Within revTPSS, ScZr2C3 (space group I4/mmm) (+4.5% biaxial strain in the (110) plane) is found to have a DOS near E_F (about ±0.2 eV) of 0.331 states/eV per atom.